Relaxed structures from a DFT study of the reaction O-H* + ZrCl4 → O-ZrCl3* + HCl (first ligand exchange) on hydroxylated hexagonal La2O3(0001), with 10.0 OH per nm²

They can include metastable forms and reference structures, such as a clean host or a free molecule. Learned potentials proposed many of the starting structures, and made any amorphous part.

A slab (Cl4H12La36O60Zr), relaxed in r2SCAN+rVV10 with the first 45 atoms held:
113
Lattice="11.7859 0 0 -5.893 10.2069 0 0 0 27.5" pbc="T T F"
O 1.963 1.134 6
O 5.891 1.134 6
O 9.82 1.134 6
O -0.001 4.536 6
O 3.927 4.536 6
O 7.856 4.536 6
O -1.966 7.938 6
O 1.963 7.938 6
O 5.891 7.938 6
La -0.001 2.267 6.603
La 3.928 2.267 6.603
La 7.856 2.267 6.603
La -1.965 5.67 6.603
La 1.963 5.67 6.603
La 5.892 5.67 6.603
La -3.93 9.072 6.603
La -0.001 9.072 6.603
La 3.928 9.072 6.603
O 3.926 0 8.106
O 7.855 0 8.106
O 11.784 0 8.106
O 1.962 3.402 8.106
O 5.891 3.402 8.106
O 9.82 3.402 8.106
O -0.002 6.805 8.106
O 3.926 6.805 8.106
O 7.855 6.805 8.106
La 1.96 1.131 9.585
La 5.888 1.131 9.585
La 9.817 1.131 9.585
La -0.005 4.533 9.585
La 3.924 4.533 9.585
La 7.853 4.533 9.585
La -1.969 7.936 9.585
La 1.96 7.936 9.585
La 5.888 7.936 9.585
O -0.004 2.265 10.241
O 3.924 2.265 10.241
O 7.853 2.265 10.241
O -1.968 5.668 10.241
O 1.96 5.668 10.241
O 5.889 5.668 10.241
O -3.933 9.07 10.241
O -0.004 9.07 10.241
O 3.924 9.07 10.241
O 5.884 7.888 11.943
O 5.899 1.077 12.032
O 1.9 1.191 12.029
O 9.875 1.153 12.022
O 3.999 4.569 12.066
O 7.812 4.574 12.106
O -1.938 7.914 12.129
O 1.895 7.893 12.128
O -0.007 4.55 12.339
La 3.919 2.243 12.708
La 7.888 2.232 12.698
La 5.889 5.746 12.743
La -4.012 9.12 12.703
La -0.015 9.095 12.664
La 3.96 9.073 12.71
La -0.018 2.211 12.796
La 2.065 5.639 12.76
La -2.055 5.657 12.773
O 5.776 9.754 14.138
O 5.949 2.888 14.176
O 9.379 3.231 14.333
O 3.998 7.142 14.306
O -4.015 7.283 14.273
O 3.618 0.224 14.367
O 8.153 0.164 14.402
O 2.592 3.322 14.397
H 5.873 3.688 14.746
O -0.068 8.661 15.019
O 1.592 5.907 15.086
O -1.726 5.878 15.177
O 0.106 2.166 15.283
O 5.92 5.296 15.37
La 5.894 7.859 15.66
La 5.92 0.81 15.797
La 9.809 1.293 15.802
La -2.182 8.11 15.755
La 2.064 8.089 15.785
La 2.234 1.417 15.942
La -0.013 4.452 15.879
La 8.106 4.605 15.91
La 3.658 4.799 15.917
O 7.65 2.295 16.607
O 4.43 2.594 16.682
O 4.161 9.254 16.735
O -4.347 9.415 16.72
O -1.662 10.053 17.248
O -1.769 3.511 17.288
O 1.826 3.539 17.303
O -3.563 6.673 17.343
O 1.375 9.776 17.414
O 2.926 6.496 17.535
H 7.665 2.278 17.572
H 4.44 2.494 17.642
O 0.286 6.385 17.747
H 4.014 9.153 17.682
H -4.161 9.305 17.664
H 1.269 6.367 17.928
H -1.861 3.63 18.24
H 1.893 3.721 18.245
H 0.85 9.515 18.176
H -1.803 9.887 18.187
H 3.495 6.744 18.273
H -0.183 6.302 18.592
Cl 6.792 4.311 18.911
Zr 7.854 6.56 19.143
Cl 5.55 7.499 19.117
Cl -3.154 8.776 19.891
Cl -1.913 5.511 20.08

A slab (Cl4H12La36O60Zr), relaxed in r2SCAN+rVV10 with the first 45 atoms held:
113
Lattice="11.7859 0 0 -5.893 10.2069 0 0 0 27.5" pbc="T T F"
O 1.963 1.134 6
O 5.891 1.134 6
O 9.82 1.134 6
O -0.001 4.536 6
O 3.927 4.536 6
O 7.856 4.536 6
O -1.966 7.938 6
O 1.963 7.938 6
O 5.891 7.938 6
La -0.001 2.267 6.603
La 3.928 2.267 6.603
La 7.856 2.267 6.603
La -1.965 5.67 6.603
La 1.963 5.67 6.603
La 5.892 5.67 6.603
La -3.93 9.072 6.603
La -0.001 9.072 6.603
La 3.928 9.072 6.603
O 3.926 0 8.106
O 7.855 0 8.106
O 11.784 0 8.106
O 1.962 3.402 8.106
O 5.891 3.402 8.106
O 9.82 3.402 8.106
O -0.002 6.805 8.106
O 3.926 6.805 8.106
O 7.855 6.805 8.106
La 1.96 1.131 9.585
La 5.888 1.131 9.585
La 9.817 1.131 9.585
La -0.005 4.533 9.585
La 3.924 4.533 9.585
La 7.853 4.533 9.585
La -1.969 7.936 9.585
La 1.96 7.936 9.585
La 5.888 7.936 9.585
O -0.004 2.265 10.241
O 3.924 2.265 10.241
O 7.853 2.265 10.241
O -1.968 5.668 10.241
O 1.96 5.668 10.241
O 5.889 5.668 10.241
O -3.933 9.07 10.241
O -0.004 9.07 10.241
O 3.924 9.07 10.241
O 5.883 7.885 11.941
O 5.897 1.078 12.033
O 1.901 1.189 12.028
O 9.875 1.155 12.024
O 3.995 4.571 12.069
O 7.81 4.574 12.102
O -1.934 7.913 12.13
O 1.898 7.897 12.129
O -0.006 4.549 12.341
La 3.915 2.244 12.706
La 7.887 2.234 12.7
La 5.889 5.743 12.74
La -4.01 9.116 12.701
La -0.013 9.096 12.663
La 3.966 9.077 12.709
La -0.016 2.208 12.803
La 2.061 5.641 12.759
La -2.055 5.656 12.772
O 5.805 9.753 14.124
O 5.939 2.897 14.169
O 9.37 3.244 14.335
O 3.996 7.157 14.31
O -4.012 7.265 14.272
O 3.62 0.223 14.37
O 8.153 0.179 14.407
O 2.571 3.318 14.392
H 5.869 3.691 14.747
O -0.06 8.668 15.021
O 1.596 5.91 15.09
O -1.715 5.889 15.174
O 0.085 2.163 15.293
O 5.909 5.303 15.375
La 5.898 7.863 15.655
La 5.914 0.816 15.792
La 9.78 1.313 15.825
La -2.175 8.117 15.753
La 2.073 8.095 15.785
La 2.218 1.415 15.934
La -0.014 4.454 15.878
La 8.104 4.632 15.901
La 3.652 4.799 15.917
O 7.622 2.33 16.601
O 4.413 2.589 16.676
O 4.175 9.265 16.727
O -4.337 9.41 16.719
O -1.782 3.528 17.289
O 1.819 3.539 17.303
O -3.551 6.682 17.349
O -1.652 10.052 17.252
O 1.403 9.807 17.401
O 2.938 6.504 17.533
H 7.629 2.328 17.566
H 4.418 2.484 17.635
O 0.294 6.383 17.749
H 4.038 9.158 17.676
H -4.148 9.304 17.662
H 1.276 6.366 17.929
H -1.875 3.658 18.241
H 1.877 3.71 18.247
H 0.912 9.569 18.193
H -1.787 9.884 18.191
H 3.511 6.749 18.27
H -0.174 6.304 18.595
Cl 6.794 4.329 18.926
Zr 7.864 6.573 19.149
Cl 5.561 7.519 19.117
Cl -3.14 8.784 19.9
Cl -1.908 5.515 20.087

A slab (Cl4H12La36O60Zr), relaxed in r2SCAN+rVV10 with the first 45 atoms held:
113
Lattice="11.7859 0 0 -5.893 10.2069 0 0 0 27.5" pbc="T T F"
O 1.963 1.134 6
O 5.892 1.134 6
O 9.82 1.134 6
O -0.001 4.536 6
O 3.927 4.536 6
O 7.856 4.536 6
O -1.966 7.938 6
O 1.963 7.938 6
O 5.892 7.938 6
La -0.001 2.267 6.603
La 3.928 2.267 6.603
La 7.856 2.267 6.603
La -1.965 5.67 6.603
La 1.963 5.67 6.603
La 5.892 5.67 6.603
La -3.93 9.072 6.603
La -0.001 9.072 6.603
La 3.928 9.072 6.603
O 3.926 0 8.106
O 7.855 0 8.106
O 11.784 0 8.106
O 1.962 3.402 8.106
O 5.891 3.402 8.106
O 9.82 3.402 8.106
O -0.002 6.805 8.106
O 3.926 6.805 8.106
O 7.855 6.805 8.106
La 1.96 1.131 9.585
La 5.888 1.131 9.585
La 9.817 1.131 9.585
La -0.005 4.533 9.585
La 3.924 4.533 9.585
La 7.853 4.533 9.585
La -1.969 7.936 9.585
La 1.96 7.936 9.585
La 5.888 7.936 9.585
O -0.004 2.265 10.241
O 3.924 2.265 10.241
O 7.853 2.265 10.241
O -1.968 5.668 10.241
O 1.96 5.668 10.241
O 5.889 5.668 10.241
O -3.933 9.07 10.241
O -0.004 9.07 10.241
O 3.924 9.07 10.241
O 1.941 1.146 11.948
O 5.888 1.072 12.011
O 9.859 1.133 11.974
O 5.878 7.966 11.987
O -1.927 7.913 12.077
O 1.931 7.935 12.121
O 3.941 4.549 12.216
O 7.822 4.539 12.214
O -0.017 4.58 12.166
La 3.876 2.19 12.686
La 7.908 2.179 12.7
La -2.02 5.685 12.697
La 1.988 5.67 12.707
La -3.96 9.098 12.747
La -0.023 9.098 12.68
La 0.009 2.206 12.751
La 5.885 5.801 12.76
La 3.966 9.114 12.764
O 5.895 2.775 14.149
O 0.209 0.113 14.161
O 3.684 0.16 14.274
O 1.982 3.035 14.344
O -4.093 7.12 14.279
O 4.058 7.232 14.302
O 8.123 0.206 14.371
O 9.667 2.995 14.4
H 5.864 3.614 14.672
O -1.649 5.797 15.048
O -0.002 8.605 15.02
O 1.675 5.788 15.056
O 5.83 5.151 15.228
La 5.833 0.746 15.726
La 1.972 1.089 15.744
La 3.632 4.591 15.743
La 8.1 4.626 15.66
La 5.907 7.564 15.879
La 2.071 7.931 15.913
La 9.501 1.287 16.038
La -0.034 4.504 16.043
La -1.97 7.874 16.08
O 4.048 2.299 16.468
O 7.322 2.497 16.619
O -0.038 2.011 16.738
O 4.342 9.273 16.671
O -4.14 9.11 16.751
O 7.884 6.407 17.225
O 3.876 6.533 17.164
O 0.005 6.717 17.236
O -2.119 3.799 17.295
O 1.73 9.975 17.276
H 4.155 2.341 17.432
O -1.302 9.788 17.417
O 1.951 4.096 17.499
H 7.359 2.541 17.581
H 4.069 9.134 17.586
H 0.007 2.083 17.703
H -4.113 9.202 17.712
H 3.755 6.399 18.114
H 1.227 9.933 18.097
H -1.792 10.204 18.136
H -1.944 3.819 18.243
H 7.915 6.204 18.165
H 0.141 6.721 18.191
Cl 2.262 1.241 19.121
Cl 4.679 3.717 19.267
Zr 2.19 3.785 19.29
Cl -0.17 3.505 19.94
Cl 2.248 6.077 20.132

A slab (H12La36O60), relaxed in r2SCAN+rVV10 with the first 45 atoms held:
108
Lattice="11.7859 0 0 -5.893 10.2069 0 0 0 27.5" pbc="T T F"
O 1.963 1.134 6
O 5.892 1.134 6
O 9.82 1.134 6
O -0.001 4.536 6
O 3.927 4.536 6
O 7.856 4.536 6
O -1.966 7.938 6
O 1.963 7.938 6
O 5.892 7.938 6
La -0.001 2.267 6.603
La 3.928 2.267 6.603
La 7.856 2.267 6.603
La -1.965 5.67 6.603
La 1.963 5.67 6.603
La 5.892 5.67 6.603
La -3.93 9.072 6.603
La -0.001 9.072 6.603
La 3.928 9.072 6.603
O 3.926 0 8.106
O 7.855 0 8.106
O 11.784 0 8.106
O 1.962 3.402 8.106
O 5.891 3.402 8.106
O 9.82 3.402 8.106
O -0.002 6.805 8.106
O 3.926 6.805 8.106
O 7.855 6.805 8.106
La 1.96 1.131 9.585
La 5.888 1.131 9.585
La 9.817 1.131 9.585
La -0.005 4.533 9.585
La 3.924 4.533 9.585
La 7.853 4.533 9.585
La -1.969 7.936 9.585
La 1.96 7.936 9.585
La 5.888 7.936 9.585
O -0.004 2.265 10.241
O 3.924 2.265 10.241
O 7.853 2.265 10.241
O -1.968 5.668 10.241
O 1.96 5.668 10.241
O 5.889 5.668 10.241
O -3.933 9.07 10.241
O -0.004 9.07 10.241
O 3.924 9.07 10.241
O 5.897 1.048 12.011
O 1.888 1.18 12.045
O 9.886 1.159 12.041
O 5.891 7.935 11.963
O 3.997 4.575 12.082
O 7.803 4.569 12.107
O -1.951 7.904 12.13
O 1.907 7.879 12.122
O -0.006 4.562 12.257
La 3.927 2.222 12.684
La 7.87 2.212 12.677
La 5.891 5.784 12.736
La -3.997 9.113 12.747
La -0.009 9.071 12.659
La 3.954 9.075 12.748
La -0.007 2.25 12.796
La -2.051 5.644 12.751
La 2.056 5.633 12.753
O 5.928 2.775 14.209
O 5.752 9.866 14.245
O 9.288 3.178 14.329
O 2.602 3.261 14.344
O 4.034 7.147 14.31
O -4.054 7.288 14.321
O 8.144 0.137 14.411
O 3.633 0.244 14.395
H 5.9 3.648 14.676
O -0.051 8.665 14.993
O -1.745 5.798 15.139
O 1.661 5.852 15.128
O 5.932 5.19 15.235
O 0.09 2.362 15.33
La 9.85 1.29 15.702
La 5.881 7.829 15.747
La 5.881 0.774 15.761
La 3.717 4.722 15.82
La 2.147 1.42 15.852
La 8.093 4.575 15.86
La -2.113 7.992 15.892
La 1.991 8.014 15.922
La -0.006 4.629 16.166
O 7.616 2.248 16.714
O 4.373 2.499 16.732
O -4.346 9.446 16.796
O 4.073 9.401 16.897
O 7.884 6.596 17.235
O 3.861 6.662 17.319
O -0.079 6.88 17.281
O -1.847 3.533 17.393
O 1.897 3.623 17.388
O -1.681 9.907 17.4
H 4.265 2.212 17.645
H -3.832 9.395 17.612
O 1.121 9.664 17.56
H 7.73 2.231 17.669
H 4.081 8.92 17.73
H -0.942 9.758 18.008
H 1.877 10.082 17.98
H 0.02 7.357 18.11
H 7.901 6.717 18.188
H -1.947 3.462 18.345
H 2.144 3.594 18.315
H 3.818 6.561 18.273

A slab (H12La36O60), relaxed in r2SCAN+rVV10 with the first 45 atoms held:
108
Lattice="11.7859 0 0 -5.893 10.2069 0 0 0 27.5" pbc="T T F"
O 1.963 1.134 6
O 5.892 1.134 6
O 9.82 1.134 6
O -0.001 4.536 6
O 3.927 4.536 6
O 7.856 4.536 6
O -1.966 7.938 6
O 1.963 7.938 6
O 5.892 7.938 6
La -0.001 2.267 6.603
La 3.928 2.267 6.603
La 7.856 2.267 6.603
La -1.965 5.67 6.603
La 1.963 5.67 6.603
La 5.892 5.67 6.603
La -3.93 9.072 6.603
La -0.001 9.072 6.603
La 3.928 9.072 6.603
O 3.926 0 8.106
O 7.855 0 8.106
O 11.784 0 8.106
O 1.962 3.402 8.106
O 5.891 3.402 8.106
O 9.82 3.402 8.106
O -0.002 6.805 8.106
O 3.926 6.805 8.106
O 7.855 6.805 8.106
La 1.96 1.131 9.585
La 5.888 1.131 9.585
La 9.817 1.131 9.585
La -0.005 4.533 9.585
La 3.924 4.533 9.585
La 7.853 4.533 9.585
La -1.969 7.936 9.585
La 1.96 7.936 9.585
La 5.888 7.936 9.585
O -0.004 2.265 10.241
O 3.924 2.265 10.241
O 7.853 2.265 10.241
O -1.968 5.668 10.241
O 1.96 5.668 10.241
O 5.889 5.668 10.241
O -3.933 9.07 10.241
O -0.004 9.07 10.241
O 3.924 9.07 10.241
O 1.92 1.124 11.945
O 5.894 1.063 12.01
O 9.84 1.138 11.967
O 5.891 7.999 11.993
O -0.018 4.6 12.113
O -1.938 7.914 12.15
O 1.94 7.887 12.123
O 3.982 4.55 12.197
O 7.809 4.568 12.208
La 3.881 2.183 12.69
La 7.879 2.209 12.69
La 0.002 2.268 12.695
La 1.999 5.601 12.736
La -3.944 9.115 12.734
La 0.023 9.092 12.685
La 3.93 9.091 12.705
La -2.006 5.641 12.756
La 5.884 5.827 12.805
O 2.11 3.049 14.131
O 8.126 0.108 14.284
O -0.03 0.414 14.33
O 5.866 2.735 14.257
O 9.6 3.072 14.301
O 4.135 7.242 14.309
O -4.12 7.263 14.317
O 3.567 0.142 14.399
H 5.899 3.618 14.721
O -0.01 8.684 15.01
O -1.664 5.833 15.131
O 1.654 5.781 15.091
O 5.931 5.125 15.299
La 9.792 1.126 15.677
La 5.9 0.741 15.84
La 1.866 1.347 15.778
La 3.569 4.476 15.774
La 8.183 4.579 15.798
La -2.128 8.029 15.832
La 2.091 7.938 15.872
La 5.889 7.498 15.974
La 0.031 4.748 16.494
O 4.189 2.176 16.725
O 7.745 2.335 16.657
O 4.261 9.17 16.734
O -4.205 9.318 16.764
O -0.299 2.087 17.012
O 1.953 3.553 17.062
O 3.854 6.405 17.209
O 7.901 6.595 17.231
O 0.316 6.926 17.388
O 1.656 9.876 17.389
H 7.78 1.947 17.541
H 3.736 2.433 17.539
O -1.185 9.526 17.543
H 3.857 9.249 17.607
O -2.115 4.452 17.716
H -4.12 9.046 17.684
H 0.265 2.334 17.756
H -3.468 6.176 17.996
H -0.039 7.539 18.041
H 0.967 9.627 18.02
H 3.644 6.343 18.145
H -1.753 10.038 18.124
H 9.635 3.683 18.29

A slab (Cl3H11La36O60Zr), relaxed in r2SCAN+rVV10 with the first 45 atoms held:
111
Lattice="11.7859 0 0 -5.893 10.2069 0 0 0 27.5" pbc="T T F"
O 1.963 1.134 6
O 5.891 1.134 6
O 9.82 1.134 6
O -0.001 4.536 6
O 3.927 4.536 6
O 7.856 4.536 6
O -1.966 7.938 6
O 1.963 7.938 6
O 5.891 7.938 6
La -0.001 2.267 6.603
La 3.928 2.267 6.603
La 7.856 2.267 6.603
La -1.965 5.67 6.603
La 1.963 5.67 6.603
La 5.892 5.67 6.603
La -3.93 9.072 6.603
La -0.001 9.072 6.603
La 3.928 9.072 6.603
O 3.926 0 8.106
O 7.855 0 8.106
O 11.784 0 8.106
O 1.962 3.402 8.106
O 5.891 3.402 8.106
O 9.82 3.402 8.106
O -0.002 6.805 8.106
O 3.926 6.805 8.106
O 7.855 6.805 8.106
La 1.96 1.131 9.585
La 5.888 1.131 9.585
La 9.817 1.131 9.585
La -0.005 4.533 9.585
La 3.924 4.533 9.585
La 7.853 4.533 9.585
La -1.969 7.936 9.585
La 1.96 7.936 9.585
La 5.888 7.936 9.585
O -0.004 2.265 10.241
O 3.924 2.265 10.241
O 7.853 2.265 10.241
O -1.968 5.668 10.241
O 1.96 5.668 10.241
O 5.889 5.668 10.241
O -3.933 9.07 10.241
O -0.004 9.07 10.241
O 3.924 9.07 10.241
O 5.898 1.073 12.014
O 9.885 1.134 12.027
O 5.889 7.921 11.951
O 1.892 1.203 12.059
O 4.011 4.562 12.051
O 7.816 4.567 12.124
O -1.952 7.916 12.092
O 1.891 7.885 12.211
O -0.027 4.539 12.265
La -0.046 9.098 12.644
La 3.933 2.238 12.699
La 7.892 2.212 12.695
La 2.054 5.585 12.716
La 5.896 5.77 12.746
La -3.991 9.117 12.744
La 3.987 9.071 12.731
La -0.036 2.225 12.821
La -2.062 5.676 12.775
O 5.979 2.829 14.232
O -4.071 7.236 14.235
O 5.83 9.83 14.175
O 4.033 7.091 14.298
O 8.108 0.172 14.421
O 3.668 0.362 14.423
O 9.327 3.12 14.36
O 2.662 3.321 14.403
H 5.851 3.675 14.732
O 1.593 5.821 15.026
O -0.137 8.719 14.985
O -1.786 5.815 15.159
O 5.864 5.219 15.347
O 0.087 2.29 15.363
La 1.97 8.004 15.587
La 5.978 7.828 15.697
La 5.907 0.817 15.751
La 9.828 1.28 15.836
La 2.172 1.457 15.875
La 8.066 4.536 15.887
La 3.655 4.803 15.884
La -0.05 4.601 16.128
La -2.049 7.959 16.101
O 4.058 9.118 16.647
O 4.357 2.513 16.732
O 7.588 2.23 16.794
O -4.16 9.432 16.791
O 7.918 6.574 17.188
O -0.063 6.854 17.237
O -1.886 3.612 17.33
O 1.898 3.724 17.41
O -1.169 9.839 17.513
O 3.169 6.814 17.572
O 1.664 9.494 17.607
H 7.783 2.055 17.723
H 4.393 2.476 17.693
H -4.385 9.237 17.712
H 7.608 6.707 18.091
H 0.82 9.38 18.075
H 9.807 3.303 18.236
H 2.603 6.35 18.205
H 0.122 7.089 18.154
H -1.607 10.098 18.327
H 1.944 3.635 18.366
Zr 3.49 8.802 18.476
Cl 9.95 0.964 19.079
Cl 5.782 7.997 19.143
Cl 2.031 7.841 20.246

A slab (Cl3H11La36O60Zr), relaxed in r2SCAN+rVV10 with the first 45 atoms held:
111
Lattice="11.7859 0 0 -5.893 10.2069 0 0 0 27.5" pbc="T T F"
O 1.963 1.134 6
O 5.891 1.134 6
O 9.82 1.134 6
O -0.001 4.536 6
O 3.927 4.536 6
O 7.856 4.536 6
O -1.966 7.938 6
O 1.963 7.938 6
O 5.891 7.938 6
La -0.001 2.267 6.603
La 3.928 2.267 6.603
La 7.856 2.267 6.603
La -1.965 5.67 6.603
La 1.963 5.67 6.603
La 5.892 5.67 6.603
La -3.93 9.072 6.603
La -0.001 9.072 6.603
La 3.928 9.072 6.603
O 3.926 0 8.106
O 7.855 0 8.106
O 11.784 0 8.106
O 1.962 3.402 8.106
O 5.891 3.402 8.106
O 9.82 3.402 8.106
O -0.002 6.805 8.106
O 3.926 6.805 8.106
O 7.855 6.805 8.106
La 1.96 1.131 9.585
La 5.888 1.131 9.585
La 9.817 1.131 9.585
La -0.005 4.533 9.585
La 3.924 4.533 9.585
La 7.853 4.533 9.585
La -1.969 7.936 9.585
La 1.96 7.936 9.585
La 5.888 7.936 9.585
O -0.004 2.265 10.241
O 3.924 2.265 10.241
O 7.853 2.265 10.241
O -1.968 5.668 10.241
O 1.96 5.668 10.241
O 5.889 5.668 10.241
O -3.933 9.07 10.241
O -0.004 9.07 10.241
O 3.924 9.07 10.241
O 5.889 7.921 11.948
O 1.891 1.134 12.03
O 5.879 1.073 12.017
O 9.884 1.2 12.059
O 3.963 4.565 12.121
O 7.768 4.562 12.053
O 1.942 7.917 12.092
O -1.902 7.888 12.211
O 0.018 4.54 12.268
La 0.037 9.097 12.645
La 3.886 2.214 12.696
La 7.846 2.239 12.699
La -2.062 5.587 12.715
La 5.879 5.77 12.746
La -3.999 9.072 12.731
La 3.982 9.112 12.742
La 0.024 2.226 12.819
La 2.057 5.677 12.776
O 5.803 2.839 14.229
O 4.073 7.21 14.218
O 5.931 9.822 14.175
O -4.044 7.097 14.299
O 3.671 0.179 14.426
O 8.104 0.364 14.426
O 2.455 3.13 14.362
O 9.129 3.318 14.399
H 5.928 3.681 14.736
O -1.604 5.825 15.026
O 0.123 8.72 14.987
O 1.773 5.824 15.158
O -0.085 2.286 15.362
O 5.921 5.219 15.36
La -1.983 8.006 15.59
La 5.873 0.82 15.744
La 5.797 7.826 15.695
La 1.961 1.288 15.845
La 9.615 1.451 15.867
La 3.713 4.547 15.884
La 8.128 4.798 15.884
La 0.043 4.598 16.119
La 2.027 7.96 16.114
O -4.075 9.121 16.647
O 7.434 2.504 16.729
O 4.198 2.24 16.794
O 4.138 9.428 16.792
O 3.854 6.577 17.19
O 0.052 6.85 17.239
O 1.879 3.615 17.327
O -1.899 3.722 17.407
O 1.138 9.834 17.522
O -3.186 6.815 17.573
O -1.682 9.496 17.607
H 4.008 2.071 17.725
H 7.397 2.471 17.691
H 4.371 9.232 17.71
H 4.172 6.714 18.089
H -0.835 9.39 18.071
H 1.97 3.317 18.237
H -2.623 6.352 18.209
H -0.138 7.084 18.155
H 1.587 10.103 18.327
H -1.937 3.633 18.364
Zr -3.506 8.804 18.477
Cl 1.823 0.968 19.079
Cl 5.985 8.006 19.148
Cl -2.05 7.839 20.246

A slab (Cl3H11La36O60Zr), relaxed in r2SCAN+rVV10 with the first 45 atoms held:
111
Lattice="11.7859 0 0 -5.893 10.2069 0 0 0 27.5" pbc="T T F"
O 1.963 1.134 6
O 5.891 1.134 6
O 9.82 1.134 6
O -0.001 4.536 6
O 3.927 4.536 6
O 7.856 4.536 6
O -1.966 7.938 6
O 1.963 7.938 6
O 5.891 7.938 6
La -0.001 2.267 6.603
La 3.928 2.267 6.603
La 7.856 2.267 6.603
La -1.965 5.67 6.603
La 1.963 5.67 6.603
La 5.892 5.67 6.603
La -3.93 9.072 6.603
La -0.001 9.072 6.603
La 3.928 9.072 6.603
O 3.926 0 8.106
O 7.855 0 8.106
O 11.784 0 8.106
O 1.962 3.402 8.106
O 5.891 3.402 8.106
O 9.82 3.402 8.106
O -0.002 6.805 8.106
O 3.926 6.805 8.106
O 7.855 6.805 8.106
La 1.96 1.131 9.585
La 5.888 1.131 9.585
La 9.817 1.131 9.585
La -0.005 4.533 9.585
La 3.924 4.533 9.585
La 7.853 4.533 9.585
La -1.969 7.936 9.585
La 1.96 7.936 9.585
La 5.888 7.936 9.585
O -0.004 2.265 10.241
O 3.924 2.265 10.241
O 7.853 2.265 10.241
O -1.968 5.668 10.241
O 1.96 5.668 10.241
O 5.889 5.668 10.241
O -3.933 9.07 10.241
O -0.004 9.07 10.241
O 3.924 9.07 10.241
O 5.894 7.914 11.946
O 5.883 1.061 12.037
O 1.895 1.167 12.03
O 9.883 1.172 12.03
O 3.979 4.569 12.089
O 7.794 4.575 12.082
O -1.927 7.892 12.121
O 1.933 7.902 12.132
O -0.013 4.562 12.347
La 3.898 2.234 12.68
La 7.872 2.236 12.686
La 5.885 5.773 12.748
La -3.988 9.088 12.742
La -0.002 9.069 12.65
La 4.003 9.098 12.739
La -0.006 2.22 12.793
La 2.059 5.648 12.758
La -2.081 5.652 12.774
O 5.875 2.849 14.166
O 5.938 9.796 14.194
O 2.465 3.235 14.344
O -4.015 7.199 14.303
O 4.045 7.212 14.274
O 3.612 0.208 14.42
O 8.142 0.227 14.394
O 9.234 3.257 14.373
H 5.886 3.701 14.677
O -0.027 8.657 14.976
O 1.685 5.851 15.142
O -1.686 5.861 15.178
O -0.059 2.245 15.303
O 5.88 5.214 15.273
La 5.883 0.821 15.661
La 2.025 1.353 15.798
La 5.894 7.813 15.767
La 2.118 8.034 15.818
La 9.639 1.378 15.884
La -0.003 4.489 15.935
La 3.685 4.658 15.899
La 8.07 4.677 15.922
La -2.103 8.016 15.87
O 4.234 2.366 16.711
O 7.465 2.413 16.749
O 4.254 9.406 16.805
O -4.165 9.414 16.888
O 3.859 6.646 17.207
O 1.782 3.593 17.33
O 7.92 6.658 17.262
O 1.356 9.799 17.291
O -1.813 3.625 17.351
O -1.319 9.842 17.443
O 0.093 7.3 17.484
H 7.353 2.204 17.689
H 4.378 2.255 17.661
H 3.982 9.213 17.712
H -4.146 9.069 17.788
H -2.073 10.037 18.008
H 3.677 6.835 18.137
H -0.123 6.676 18.189
H -3.657 6.796 18.195
H 1.932 3.527 18.277
H -1.971 3.566 18.298
Zr 0.293 9.13 18.728
Cl 6.017 1.156 19.803
Cl -1.79 8.015 19.798
Cl 2.184 8.032 19.882

A slab (Cl3H11La36O60Zr), relaxed in r2SCAN+rVV10 with the first 45 atoms held:
111
Lattice="11.7859 0 0 -5.893 10.2069 0 0 0 27.5" pbc="T T F"
O 1.963 1.134 6
O 5.892 1.134 6
O 9.82 1.134 6
O -0.001 4.536 6
O 3.927 4.536 6
O 7.856 4.536 6
O -1.966 7.938 6
O 1.963 7.938 6
O 5.892 7.938 6
La -0.001 2.267 6.603
La 3.928 2.267 6.603
La 7.856 2.267 6.603
La -1.965 5.67 6.603
La 1.963 5.67 6.603
La 5.892 5.67 6.603
La -3.93 9.072 6.603
La -0.001 9.072 6.603
La 3.928 9.072 6.603
O 3.926 0 8.106
O 7.855 0 8.106
O 11.784 0 8.106
O 1.962 3.402 8.106
O 5.891 3.402 8.106
O 9.82 3.402 8.106
O -0.002 6.805 8.106
O 3.926 6.805 8.106
O 7.855 6.805 8.106
La 1.96 1.131 9.585
La 5.888 1.131 9.585
La 9.817 1.131 9.585
La -0.005 4.533 9.585
La 3.924 4.533 9.585
La 7.853 4.533 9.585
La -1.969 7.936 9.585
La 1.96 7.936 9.585
La 5.888 7.936 9.585
O -0.004 2.265 10.241
O 3.924 2.265 10.241
O 7.853 2.265 10.241
O -1.968 5.668 10.241
O 1.96 5.668 10.241
O 5.889 5.668 10.241
O -3.933 9.07 10.241
O -0.004 9.07 10.241
O 3.924 9.07 10.241
O 5.889 7.921 11.95
O 5.898 1.073 12.015
O 9.886 1.134 12.028
O 1.893 1.202 12.06
O 4.011 4.562 12.053
O 7.815 4.567 12.124
O -1.952 7.917 12.092
O 1.892 7.885 12.211
O -0.027 4.54 12.265
La -0.045 9.098 12.645
La 3.933 2.238 12.699
La 7.891 2.211 12.696
La 2.053 5.585 12.715
La 5.896 5.77 12.747
La -3.991 9.115 12.743
La 3.988 9.071 12.731
La -0.035 2.225 12.82
La -2.063 5.678 12.774
O 5.977 2.831 14.231
O -4.075 7.228 14.23
O 5.834 9.828 14.177
O 4.033 7.094 14.298
O 8.106 0.173 14.421
O 3.67 0.361 14.425
O 9.323 3.122 14.362
O 2.659 3.319 14.403
H 5.849 3.674 14.734
O 1.593 5.821 15.027
O -0.135 8.718 14.985
O -1.785 5.818 15.159
O 0.083 2.29 15.362
O 5.861 5.219 15.352
La 1.972 8.004 15.587
La 5.906 0.816 15.749
La 5.979 7.828 15.697
La 9.824 1.283 15.84
La 2.168 1.455 15.872
La 8.065 4.539 15.885
La 3.653 4.801 15.885
La -0.051 4.601 16.128
La -2.045 7.959 16.104
O 4.06 9.119 16.647
O 4.351 2.509 16.731
O 7.584 2.233 16.794
O -4.154 9.431 16.792
O 7.919 6.575 17.189
O -0.064 6.852 17.24
O -1.888 3.61 17.328
O 1.895 3.725 17.411
O -1.161 9.836 17.517
O 3.17 6.814 17.572
O 1.665 9.494 17.605
H 7.778 2.06 17.724
H 4.39 2.473 17.692
H -4.382 9.236 17.712
H 7.609 6.709 18.091
H 0.82 9.384 18.072
H 9.805 3.306 18.236
H 2.603 6.35 18.206
H 0.123 7.088 18.155
H -1.605 10.098 18.326
H 1.938 3.636 18.367
Zr 3.49 8.802 18.476
Cl 9.95 0.965 19.081
Cl 5.782 7.993 19.144
Cl 2.031 7.84 20.244
